Calculated properties

Compound  Case  Method  Remark  Energy difference from the polar Pca2_1 film, E − E$_{film}$(Pca2_1) [meV per formula unit]
P42/nmc-phase Hf$_{0.5}$Zr$_{0.5}$O$_{2}$ (tetragonal)  in-plane lattice fixed to the polar phase's (111) plane at -2% biaxial strain, most stable orientation of this phase, one Hf$_{16}$Zr$_{16}$O$_{64}$ special quasirandom structure  r²SCAN  the same calculation in r2SCAN+rVV10 missed its lab check; the tetragonal cell is distorted, and is tetragonal only on average  16.7
antipolar orthorhombic (Pbca) HfO2 with Ca on 3.12% of the cation sites and compensating vacancies on 1.56% of the O sites  clamped to the polar phase's (001) plane at -2% biaxial strain, in its own lowest orientation, one quasi-random Hf31CaO63 cell  PBEsol  not checked against measurements  -45.3
tetragonal (P42/nmc) Hf0.5Zr0.5O2 with Ti on 6.25% of the cation sites  clamped to the polar phase's (001) plane at 0% biaxial strain, in its own lowest orientation, one quasi-random Hf15Zr15Ti2O64 cell  r²SCAN  the same calculation in r2SCAN+rVV10 missed its lab check  38.5
P42/nmc-phase HfO$_{2}$ (tetragonal)  epitaxial constraint: polar phase (001), biaxial strain +1%, orientation chosen by lowest energy for this phase  r²SCAN  the same calculation in r2SCAN+rVV10 missed its lab check  85.0